Calculated properties

r2SCAN gives sigma-5 (210)[001] symmetric tilt grain boundary in fcc Rh with W impurity (on a Rh site at a distance of 2.8 Å from the grain boundary plane, 1 solute atom per 0.81 nm² of boundary) (remark: this method missed its lab check) an energy of the segregated solute minus that of the solute on a substitutional site in bulk Rh of -0.06 eV. r2SCAN gives cubic rhodium aluminide in Pm$\bar{3}$m (remark: not checked against measurements) a ballistic conductance per cross-sectional area of the bulk crystal for [10$\bar{1}$] transport at 300 K of 0.412 ×10¹⁵ S/m². r2SCAN+rVV10 gives the reaction Si-N + HF → Si-F + H-N of one molecule with one Si-N bond in amorphous phase of Si$_{4}$O$_{5}$N$_{2}$ (at the saddle point, single site chosen for low TS energy (bond length 1.62 Å, attacked Si bound to 3 N and 1 O, leaving N bound to 2 Si at 142° to the reacting bond)) (remark: a learned potential made the glass; the highest of 3 saddles; the attacked bond doesn't fully break; a higher saddle may lie on the way) a partial charge of the attacked silicon from Bader analysis of 3.10 e, a Bader effective charge of the departing N atom of -2.14 e, a net Bader charge on the reacting molecule's F of -0.80 e and a Bader charge of the transferred hydrogen of 0.60 e. HSE06-D3(BJ)//r2SCAN+rVV10 gives the etch step (*Si)SiF3 + HF(g) + NH3(g) → *SiH + NH3(g) + SiF4(g) (HF breaking the last Si-Si back bond, with NH3 as the proton's relay; once the site has reacted with 2 HF) on Si(100)-(2×1) surface with every surface dimer terminated by one H per atom (surface unit cell of 1.18 nm²) (remark: r2SCAN+rVV10 missed its lab check on barriers; a higher saddle may lie on the way) an activation energy barrier, intermediate as reference of 0.49 eV, a relative energy of the transition state, with the separated reactants as zero of -0.33 eV, a reverse reaction barrier with the products still adsorbed of 1.45 eV and an overall activation barrier including product desorption (maximum energy increase from any state to a subsequent one) of 0.57 eV. RPBE//r2SCAN+rVV10 predicts that the reaction SiH4 → SiH3* + H* (dissociative adsorption) on Mo(110) surface, no adsorbates or surface termination groups (surface cell area 1.12 nm²) (remark: not checked against measurements) has an E$_{ads}$ of the unreacted molecule (negative = bound) of -1.81 eV, a reaction energy relative to the separated reactants of -2.14 eV and an energy of the product at the best site found, relative to the separated reactants of -2.21 eV. r2SCAN+SOC + Boltzmann transport with a constant relaxation time predicts that tetragonal TlCu$_{2}$Te$_{2}$ in I4/mmm (geometry optimized at the r²SCAN level) (remark: the same calculation in r2SCAN missed its lab check on Hall coefficients for a constant mean free path; the mean Hall coefficient's sign depends on the scattering that is assumed; so anisotropic that a polycrystal's value can lie far from the mean) has an ordinary Hall effect (OHE) coefficient in a weak a-axis magnetic field at 295 K (negative for electrons) of -2.30 ×10⁻¹⁰ m³/C, a low-field ordinary Hall coefficient R$_{H}$ at 295 K for B ∥ c of 2.58 ×10⁻¹⁰ m³/C and a low-field ordinary Hall constant at 295 K, averaged over field directions (positive if hole-like) of -0.672 ×10⁻¹⁰ m³/C. r2SCAN-D4//PBE0-D3(BJ) gives the gas-phase reaction Al(iBu)3 + HF → Al(iBu)2F + isobutane (remark: not checked against measurements; the reactants first form a complex; the barrier from the reactants' complex may be much higher) an enthalpy of activation at 298 K (one step, relative to separated reactants) of -37.9 kJ/mol. harmonic transition-state theory on RPBE//rev-vdW-DF2 gives the reaction Cu(hfac)(vtms)* + O* → Cu(CF3C(O)CC(CF3)O)(vtms)* + OH* on Cu(111) (hfac: hexafluoroacetylacetonate, vtms: vinyltrimethylsilane, SiC5H12) a log10 of the forward rate constant in site⁻¹ s⁻¹ at 200 °C and unit coverages of -5.9, a log10 of the forward rate constant in site⁻¹ s⁻¹ at 300 °C and unit coverages of -2.7, a log10 of the forward rate constant in site⁻¹ s⁻¹ at 400 °C and unit coverages of -0.4 and a base-10 logarithm of the per-site reverse rate constant in s⁻¹ at 300 °C and unit coverages of -0.6. HSE06 on r2SCAN geometries gives a Zn atom (neighbours O at 1.96, 1.96, 1.98 and 2.08 Å; nearest metal In at 2.88 Å; 2.36 Å from the defect) at interstitial H (charge +1; as a hydroxyl; nearest metals Zn at 2.3 Å, Zn at 2.4 Å, In at 2.6 Å, In at 2.6 Å and In at 2.8 Å) in amorphous In-Ga-Zn oxide (In:Ga:Zn = 3:1:2) (remark: such values missed their lab check; a learned potential made the glass) a ⁶⁷Zn quadrupolar coupling constant C_Q of -21.0 MHz and a quadrupolar asymmetry parameter η$_{Q}$ of 0.67. LAK + Boltzmann transport predicts that D022 Al3Hf(112) with one adsorbed F atom per cell (simulation cell covering 116 Å² of surface) (remark: the same calculation in r2SCAN missed its lab check on pure metals) has a non-specularity 1 − p of electron scattering (0 if specular) of 0.864, a direction-averaged (ρ − ρ$_{bulk}$)·d per surface of a thick film of 22.83 μΩ cm nm, a thickness-normalized surface resistivity contribution, Δρ·t per surface, thick film, [11$\bar{1}$] current direction of 27.26 μΩ cm nm, a thickness-normalized surface resistivity contribution, Δρ·t per surface, thick film, [1$\bar{1}$0] current direction of 18.41 μΩ cm nm, a cross section for diffuse scattering per defect of 17.0 Å² and an added resistivity × thickness versus the clean surface, scaled to one defect per nm² of 4.49 μΩ cm nm. LAK on r2SCAN geometries gives an In atom (bonded to 7 O; 2.66 Å from the defect) at an O vacancy holding two H (charge +2; as one H on metal and a hydroxyl; the missing O was bonded to 4 In; nearest metals In at 2.1 Å, In at 2.2 Å, In at 2.3 Å, In at 2.6 Å and In at 3.6 Å) in In-Ga-O in the amorphous phase (In:Ga at. ratio 2:1) (remark: such values missed their lab check, which had only other elements; a learned potential made the glass; the sign means little, as η is near 1) a ¹¹⁵In quadrupolar coupling constant C_Q of -284 MHz. scalar-relativistic Hartree-Fock predicts that the B–Se pair (neutral atoms, isolated) (zero of energy at infinitely separated atoms, lowest electronic state obtained) (remark: not checked against measurements) has a potential energy of interaction with the atoms 0.8 Å apart of 84.37 eV, a potential energy of interaction with the atoms 0.9 Å apart of 53.93 eV, a potential energy of interaction with the atoms 1 Å apart of 33.35 eV, a potential energy of interaction with the atoms 1.1 Å apart of 19.34 eV, a potential energy of interaction with the atoms 1.2 Å apart of 10.02 eV and a potential energy of interaction with the atoms 1.3 Å apart of 4.043 eV. TASK on r2SCAN geometries predicts that the (111) coherent twin boundary with a cation twin plane in cubic lead selenide in Fm$\bar{3}$m (image separation of 28 Å) (remark: not checked against measurements; a shift away from the gap comes only from the repetition) has a calculated band gap reduction of -0.002 eV, a ΔE$_{v}$ relative to the perfect crystal of -0.046 eV and a conduction-band-edge shift with respect to the defect-free crystal, ΔE$_{CBM}$ of -0.044 eV. r2SCAN+rVV10 gives the reaction O-[C3H9Si]* + MoCp2H2 → O-MoH(C5H5)2* + [C3H9Si]H (MoCp2H2 = bis(cyclopentadienyl)dihydridomolybdenum) at a full inhibitor layer of (dimethylamino)trimethylsilane (bound by SiMe3(NMe2) + H* → SiC3H9* + C2H7N; 2.8 per nm²), less one molecule per cell, on amorphous SiO$_{2}$ with 4.1 OH/nm² (1.45 nm² surface unit cell) (remark: not checked against measurements; one patch of a glass that a learned potential made; the slab has a lower form) a final-state energy with products adsorbed, relative to reactants at infinite separation of 0.81 eV and a reaction energy to the fully separated products, referenced to the separated reactants of 1.43 eV. RPBE predicts that Cu substituting for Ru at the coincidence interface of RuAl(110) with N-terminated TiN(111) (one solute per 1.64 nm² of interface, lattice-matched at 13:21 surface cells with a 11.3° twist, mismatch strain of 1.7% and -1.2% taken up by TiN) (remark: the same calculation in r2SCAN missed its lab check; an idealized interface, with no sites tried inside the TiN) has an effect of solute on work of separation, per solute atom, Rice-Wang (positive = cohesion-enhancing, negative = embrittling), RuAl-side fracture surface carrying the solute of -0.12 eV. r2SCAN-D4//ωB97X-D3(BJ) predicts that gaseous InI (name: indium monoiodide) (remark: not checked against measurements; probably a little low, as the bonds to iodine come out too short) has a vertical EA of 0.61 eV and an anion vertical detachment energy of 0.77 eV. PBEsol + Landauer transport gives the Mg-on-Mo substitutional defect at a C11b MoSi$_{2}$ (112)/[1$\bar{1}$0] symmetric tilt boundary (segregant areal density 1.22 nm^-2) (remark: the same calculation in r2SCAN missed its lab check on pure metals' clean boundaries; the functionals differ widely on the added resistance; may not be converged; sensitive to the cell, as the crystal has few channels) an added area-specific resistance vs. the undoped boundary of -1 fΩ m², a RA product of 12.7 fΩ m², an electron reflection coefficient R (mean) of 64.7 % and a Landauer conductance per unit area of 0.05093 ×10¹⁵ S/m². DD-RSH-CAM gives a substitutional Si impurity at the O site in orthorhombic ordered Hf$_{0.5}$Zr$_{0.5}$O$_{2}$ in Cmmm (at the 4g position coordinated by 1 Hf and 2 Zr atoms, mean bond length 2.10 Å) (remark: a further charge may be stable) a most positive stable charge state of 6 e and a lowest value of q among the stable charge states of -4 e. PBE0-D3(BJ)//ωB97X-D3(BJ) predicts that the unimolecular decomposition of WCl$_{4}$Br(g) to WCl$_{4}$(g) and Br(g) (remark: not checked against measurements) has a BDE(0 K) of 2.18 eV. B2GP-PLYP-D3(BJ)//ωB97X-D3(BJ) predicts that the gas-phase ion-pair formation e⁻ + SnHEt2 → SnHEt⁻ + C2H5⁺ + e⁻ (remark: not checked against measurements) has a thermodynamic energy threshold E$_{thr}$ at 0 K of 8.64 eV. scalar-relativistic r2SCAN predicts that the Mn–As pair (neutral atoms, isolated) (stationary Mn atom bombarded by As at the stated lab energy, classical treatment, repulsive wall only, lowest state found) (remark: not checked against measurements) has a cross-section for nuclear stopping at an energy of 236 eV of 428 eV Å², a cross-section for nuclear stopping at an energy of 709 eV of 795 eV Å², a cross-section for nuclear stopping at an energy of 2364 eV of 1370 eV Å² and a cross-section for nuclear stopping at an energy of 7091 eV of 2070 eV Å². PBE0-D3(BJ)//ωB97X-D3(BJ) gives dissociative electron attachment to gas-phase TaF$_{5}$(NH$_{3}$) giving TaF$_{4}$(NH$_{3}$)⁻ (a weakly bound complex of fragments) + F (remark: not checked against measurements) a thermodynamic energy threshold E$_{thr}$ at 0 K of 5.19 eV. PBEsol on HSE06 geometries predicts that a substitutional Mg impurity at the Zn site next to the O self-interstitial in monoclinic IGZO in P2/m (Ga and Zn ordered in rows, charge +1, spin 1/2, about Cs symmetry, nucleus: Zn with 4 O at 1.98 to 2.00 Å, 3.08 Å from the atom with the most spin, mean of 2 alike) has a quadrupole coupling constant of ⁶⁷Zn of 5.36 MHz and a ∫(ρ↑ − ρ↓) dV over the atom's Voronoi cell of 0.000 electrons. r2SCAN + dilute-defect thermodynamics gives monoclinic Al$_{8}$Mo$_{3}$ in C2/m (Mo-rich by 0.2 at.%, β = 101°) (remark: this method missed its lab check on diffusion in compounds; a lower path may exist) an effective activation energy for diffusion along a via the Mo antisite-vacancy pair at 300 °C (formation + migration) of 2.88 eV and an effective diffusion activation energy E$_{a}$ at 300 °C, Mo self-interstitial mechanism, a direction, sum of formation and migration energies of 5.25 eV.